clean (100) surface of TiN, reaction AlHMe2 → C2H6Al* + H* (by C-H scission, on the surface's metal atoms; AlHMe2 = hydridodimethylaluminium) at a full inhibitor layer of butanethiol (bound by BuSH → C4H9S* + ½ H2; 5.6 per nm²), less one molecule per cell,, 1.78 nm² cell
functional: optB88-vdW//r2SCAN+rVV10
remark: not checked against measurements; other bonds change too; the inhibitors move aside, over an unknown barrier; the reference layer relaxed to a lower form
reaction energy (from the separated reactants to the adsorbed products): -0.01 eV

OH-covered m-HfO₂(-111) (terminal hydroxyls: 2.3 nm⁻², bridging hydroxyls: 2.3 nm⁻²), reaction MoO2Cl2 → MoO2Cl* + Cl* at a full inhibitor layer of butanethiol (bound by BuSH + OH* → C4H9S* + H2O; 3.8 per nm²), less one molecule per cell,, 1.31 nm² cell, gas at 10 Pa
functional: transition-state theory on HSE06-D3(BJ)//r2SCAN+rVV10
remark: not checked against measurements; in the adsorbed product the ligand only bridges to the surface; the product can fall back, so it assumes a further step that takes 1 s; with estimated vibrations
log10 of the net rate per site in s⁻¹, ignoring competing reactions (250 °C): -2.3
log10 of the net rate per site in s⁻¹, ignoring competing reactions (400 °C): -1.8
log10 of the net rate per site in s⁻¹, ignoring competing reactions (550 °C): -2.0

NiSi(010) (bare, space group Pnma, shortest axis b), reaction [C4H9S]* + Ru(EtCp)2 → EtCp* + [C4H9S]Ru(EtCp) (Ru(EtCp)2 = bis(ethylcyclopentadienyl)ruthenium) at a full inhibitor layer of butanethiol (bound by BuSH → C4H9S* + H*; 4.4 per nm²), 1.13 nm² cell
functional: r2SCAN+rVV10
remark: not checked against measurements; from a constrained structure, not a true saddle; the slab has a lower form
transition-state energy (relative to the separated reactants): 4.73 eV
activation barrier (from the adsorbed state): 5.55 eV

OH-terminated amorphous SiO₂ (4.1 OH nm⁻²), reaction O-[C10H23Si]* + HfCl4 → O-HfCl3* + [C10H23Si]Cl at a full inhibitor layer of (dimethylamino)dimethyl(octyl)silane (bound by SiMe2(nOct)(NMe2) + H* → SiC10H23* + C2H7N; 2.8 per nm²), less one molecule per cell,, 1.45 nm² cell
functional: r2SCAN+rVV10
remark: not checked against measurements; an unconfirmed saddle; one patch of a glass that a learned potential made; the reference layer relaxed to a lower form; the slab has a lower form
transition-state energy (relative to the separated reactants): 1.16 eV
activation barrier (from the adsorbed state): 2.13 eV

bare Ru(0001), reaction Hf(NMe2)4 → C8H23HfN4* + H* (by C-H scission; Hf(NMe2)4 = tetrakis(dimethylamido)hafnium) at a full inhibitor layer of pentanenitrile (bound by BuCN → C5H8N* + ½ H2; 2.5 per nm²), less one molecule per cell,, 1.57 nm² cell
functional: r2SCAN+rVV10
remark: not checked against measurements; a higher saddle may lie on the way; an unconfirmed saddle
transition-state energy (relative to the separated reactants): -2.03 eV
activation barrier (from the adsorbed state): 0.03 eV
shift of the transition-state energy by the inhibitor (inhibited less uninhibited surface, each at its best site): 1.55 eV

bare W(110), reaction Hf(MeCp)2Me2 → Hf(MeCp)Me2* + MeCp* (Hf(MeCp)2Me2 = dimethylbis(methylcyclopentadienyl)hafnium) at a full inhibitor layer of butanethiol (bound by BuSH → C4H9S* + ½ H2; 6.1 per nm²), less one molecule per cell,, 1.48 nm² cell, gas at 10 Pa
functional: transition-state theory on r2SCAN+rVV10
remark: not checked against measurements; from a constrained structure, not a true saddle; the final products' energy is unknown; the inhibitors move aside, over an unknown barrier; the reference layer relaxed to a lower form; with estimated vibrations
log10 of the net rate per site in s⁻¹, ignoring competing reactions (150 °C): -68.9
log10 of the net rate per site in s⁻¹, ignoring competing reactions (250 °C): -56.3
log10 of the net rate per site in s⁻¹, ignoring competing reactions (350 °C): -47.8

bare Cu(111), tetraisopropoxohafnium adsorbed on a full inhibitor layer of acetic acid (bound by AcOH → C2H3O2* + ½ H2; 6.7 per nm²), less one molecule per cell,, 1.48 nm² cell
functional: transition-state theory on optB88-vdW//r2SCAN+rVV10
remark: not checked against measurements; with estimated vibrations
Arrhenius activation energy of molecular desorption (250 °C): 1.02 eV
log10 of the rate constant of molecular desorption in s⁻¹ (150 °C): 7.7
log10 of the rate constant of molecular desorption in s⁻¹ (250 °C): 10.1
log10 of the rate constant of molecular desorption in s⁻¹ (350 °C): 11.6

Co(0001) with 1 ML of H in fcc hollow sites, reaction Ru(tmm)(CO)3 → C7H5O3Ru* + H* (by C-H scission; Ru(tmm)(CO)3 = tricarbonyl(trimethylenemethane)ruthenium), 0.84 nm² cell, gas at 10 Pa
functional: transition-state theory on optB88-vdW//r2SCAN+rVV10
remark: r2SCAN+rVV10 missed its lab check on sticking probabilities; another reaction may be faster; assumes that the H is carried off; with estimated vibrations
log10 of the net rate per site in s⁻¹, ignoring competing reactions (150 °C): -22.7
log10 of the net rate per site in s⁻¹, ignoring competing reactions (250 °C): -18.7
log10 of the net rate per site in s⁻¹, ignoring competing reactions (350 °C): -16.0
log10 of the net rate per site in s⁻¹, ignoring competing reactions (450 °C): -14.0